DFT results

[HSE06 on r2SCAN geometries] low-density non-crystalline InGaZnO4 (mass density 5.24 g/cm³), Ga atom (bonded to 4 O; 3.62 Å from the defect) at interstitial H (charge -1; as a hydroxyl; nearest metals Zn at 2.7 Å, In at 2.7 Å, Ga at 3.0 Å, Ga at 3.1 Å and In at 3.2 Å) (remark: such values missed their lab check; a learned potential made the glass; metals trap two of the electrons, and in HSE06 such forms are almost never as stable as charge +1; includes a lasting rearrangement of the glass): ⁷¹Ga C_Q = -8.6 MHz